Calculated properties

Within ωB97X-D3(BJ), gaseous Ir(Me-amd)(C2H4) (name: (N,N'-dimethylacetamidinato)(ethylene)iridium) is found to have a N–Ir–N angle of 64 °.